First-principles data

Crystal	Space group	System	Theory	Remark	Result
ordered SnS0.2Se0.6Te0.2	#107	+2% strain applied along the [001] axis	HSE06	-	computed smallest direct gap 0.322 eV; energy relative to the unstrained cell 2.370 meV/atom; uniaxial stress, positive in tension 1.290 GPa
FeTe5	Cmmm	-	r²SCAN	-	magnetic moment 0.55 μB per atom
BaFeMnP2	#119	-	MACE-MPA-0 (machine-learned potential)	-	elastic Debye temperature 365.2 K
Ti2RuFeO6	#8	-	MACE-MPA-0 (machine-learned potential)	doubtful: it relaxed to a cell whose proportions differ from the given one's by over 8%	lowest optical phonon at the zone centre (negative if imaginary) 36.47 cm⁻¹
Al4Ni3Ag	P-4m2	+1.6% uniaxial strain along [001]	SCAN	-	density of states within about 0.2 eV of the Fermi level 0.320 states/eV per atom
TaCr8	#139	+1.12% [100]/[001] shear strain	PBEsol	-	density of states within about 0.2 eV of the Fermi level 0.620 states/eV per atom; energy relative to the unstrained cell 0.418 meV/atom; shear stress 1.018 GPa
TiSb3P	#6	+1% strain applied along the [010] axis	optPBE-vdW	-	volume 25.2 Å³ per atom
ordered Hg0.25Zn0.75S0.25Se0.75	#8	biaxial ε_∥ = +2.4%, (001) plane	r²SCAN	-	electron effective mass 0.10 electron masses
TiCo4Ga3	#47	-	PBEsol	-	volume 11.8 Å³ per atom
Pd2AuMg	#131	+1.5% strain applied along the [110] axis	EAM (force field)	-	volume 17.0 Å³ per atom
LuSF	R-3m	+1.12% shear strain between [0001] and [11-20]	r²SCAN+D3(BJ)-ATM	doubtful	electron effective mass 0.54 electron masses
ZrNi2In5	#139	-	LDA	-	density of states within about 0.2 eV of the Fermi level 0.371 states/eV per atom